Computed values

[DFT (PBE)] ordered Hf₀.₅Ti₀.₅SnO₄ (P3m1, No. 156) (remark: doubtful): reciprocal of the direction-averaged inverse hole effective mass = 3.972 mₑ
[PET-OMat-S (machine-learned potential)] TaVC2 (R-3m): formation energy = -0.52 eV/atom
[MACE-MPA-0 (machine-learned potential)] TiVO₄ (Pnc2, No. 30), -2.4% biaxial strain in the (100) plane: cell volume per atom = 10.2 A^3/atom
[SevenNet-l3i5+D3(BJ) (machine-learned potential)] PbSnO₂ (P4mm, No. 99) (remark: without LO-TO splitting): highest phonon wavenumber at q = 0 (without LO–TO splitting) = 426 cm^-1
[DFT (PBE)] ordered YSc₀.₅Ga₀.₅N₂ (P4mm, No. 99): reciprocal of the direction-averaged inverse hole effective mass = 0.365 mₑ
[DFT (PBE)] K2VNbO6 (Fm-3m): calculated minimum direct energy gap = 0.570 eV
[DFT (r2SCAN)] HfReS₂Se₂ (P3m1, No. 156): near-Fermi-level density of states (DOS, window half-width ≈ 0.2 eV) = 0.489 states/eV per atom
[DFT (PBE)] HfN (P6₃/mmc, No. 194), +3.6% uniaxial strain along [0001]: lowest zone-centre optic mode frequency (negative when imaginary) = 112.0 cm^-1
[SevenNet-0 (machine-learned potential)] RbBa₄Sb₃O (I4/mcm, No. 140), -2% biaxial strain in the (001) plane: cell volume per atom = 37.5 A^3/atom
[PBE+D3(BJ)] ordered W₀.₅Mo₀.₅S₁.₂₅Te₀.₇₅ (Cm, No. 8): calculated minimum direct energy gap = 1.244 eV
[DFT (PBEsol)] TlScF₄ (P4/mmm, No. 123) (remark: doubtful: the cell is unstable against strain in DFT): C11 = 164.9 GPa, C12 = 9.48 GPa, C13 = 12.89 GPa, C33 = 74.02 GPa, C44 = -28.42 GPa
[DFT (PBE)] LaFeO₂S (P4/mmm, No. 123): formation energy = -1.68 eV/atom